{"compound": "NaNbMoO6", "space_group": "P1", "method": "r²SCAN", "density [g/cm³]": 4.40}
{"compound": "Ba2Bi2Sb", "space_group": "Imm2", "method": "r²SCAN+rVV10", "density [g/cm³]": 7.20, "energy above competing phases [meV/atom]": 1, "cohesive energy [eV/atom]": 3.46, "states at Fermi level [per eV per atom]": 0.43}
{"compound": "HfTi3As2", "space_group": "I4mm", "method": "r²SCAN", "formation energy [eV per atom]": -0.95}
{"compound": "SrMgAsF", "space_group": "P4/nmm", "method": "HSE", "calculated least direct gap [eV]": 2.16}
{"compound": "zuktamrurite (FeP2)", "method": "r²SCAN", "electronic permittivity": 18.36, "lowest optical vibration [cm⁻¹]": 223, "highest vibration at Γ, with the longitudinal shift [cm⁻¹]": 498, "largest principal refractive index": 4.46, "mean Born charge of Fe [e]": -5.75}
{"compound": "PbAlI5", "space_group": "P4/n", "method": "r²SCAN+rVV10", "hole mass in the heaviest direction [mₑ]": 3.59, "holes' distance to the next band at their edge [eV]": 0.00, "electrons' least distance to the next band, among the states near their edge [eV]": 0.00, "holes' least distance to the next band, among the states near their edge [eV]": 0.00, "limited density-of-states mass of the electrons [mₑ]": 1.65}
{"compound": "B11 TiAu", "method": "GGA-PBEsol", "phonon-limited resistivity at 300 K along the best direction [μΩ cm]": 12.45, "ratio of the highest to the lowest resistivity by direction": 2.38, "phonon-limited resistivity at 77 K by Ziman's formula [μΩ cm]": 2.29, "rise of the phonon-limited resistivity with temperature at 300 K [% per K]": 0.371, "Drude lifetime of the electrons at 300 K [fs]": 19.7, "plasma energy in PBEsol [eV]": 4.01}
{"compound": "Li2LaTe2", "space_group": "P-3m1", "method": "r²SCAN", "density [g/cm³]": 4.94, "energy above competing phases [meV/atom]": 61, "cohesive energy [eV/atom]": 3.72, "states at Fermi level [per eV per atom]": 0.43}